Computed values

According to DFT-r2SCAN, SrCa2Rh3O8 (space group R3m) has an average Sr Bader charge of 1.59 e, an average Ca Bader charge of 1.56 e, an average Rh Bader charge of 1.40 e and an average O Bader charge of -1.11 e.

According to DFT-r2SCAN, Y3IrIn3Si2 (space group P-62m) has an Y 4d partial density of states at the Fermi level per eV per Y atom of 0.41, an Ir 5d partial density of states at the Fermi level per eV per Ir atom of 0.16, an In 5s partial density of states at the Fermi level per eV per In atom of 0.011, an In 5p partial density of states at the Fermi level per eV per In atom of 0.11 and a Si 3p partial density of states at the Fermi level per eV per Si atom of 0.068.

According to r2SCAN+rVV10, Pb3O(BO3)F (space group Pbcm) has a mean Bader basin volume V_Bader of Pb of 23.7 Å3, a mean Bader basin volume V_Bader of B of 1.6 Å3, a mean Bader basin volume V_Bader of O of 14.3 Å3 and a mean Bader basin volume V_Bader of F of 15.6 Å3.

At the r2SCAN+rVV10 shifted to the HSE06 gap level, C28H20N6 (space group P-1) shows a principal index of refraction at λ = 589 nm with vibration direction 29° from c of 1.55, a principal refractive index at 589 nm (42° from b) of 1.95 and a real part of the refractive index at 589 nm with the electric field 31° off the a axis of 2.11.

At the DFT-r2SCAN level, Ti3Si (space group I-4) shows a bulk modulus B_0 of 130 GPa.

According to DFT-r2SCAN, K3AgF6 (space group P21/c) has an effective DOS N_v (T = 300 K) of 1.3e+21 cm⁻³, a splitting between the top valence band and the next same-spin band of 0.00 eV and a splitting between the highest spin-up and highest spin-down valence states of 0.98 eV.

According to DFT-r2SCAN, HfZr2Ni3PdAs4 (space group Pm) has a shear elastic modulus of 65.1 GPa, an E-modulus of 169 GPa, a Poisson's ratio (μ) of 0.30, a calculated density of 8.63 g cm⁻³, a K of 140 GPa and an A^U of 0.16.

According to r2SCAN+U, MgAlVO4 (space group Imma) has a main component V_zz of the EFG tensor at Mg of 0.43 ×10²¹ V/m², a η_Q(Mg) of 0.39, an abs(C_Q) for Mg of 2.05 MHz, a Mg NQR frequency ν_NQR (highest line) of 0.598 MHz, a main component V_zz of the EFG tensor at Al of 0.32 ×10²¹ V/m² and a η_Q(Al) of 0.50.

At the DFT-r2SCAN level, orthorhombic thallium(I) nitrate shows a m_h* (∥ b) of 2.0 m_e, a hole effective mass along the c axis of 5.5 m_e and a m_h* along a of 8.1 m_e.

At the DFT-r2SCAN level, Ca2Hf3O8 (space group C2/m) shows a bulk modulus B_0 of 126 GPa.

According to DFT-r2SCAN, Ba2ScPd4Sb3 (space group P-4m2) has an abs. cross section per particle volume (small sphere in water, 400–700 nm) of 21 μm²/μm³ and an abs. cross section per particle volume (small sphere in water, 700–1350 nm) of 7.9 μm²/μm³.

At the DFT-HSE06 level, K4Mo5O15(SeO3)2·2H2O (space group C2) shows a computed energy gap of 4.14 eV.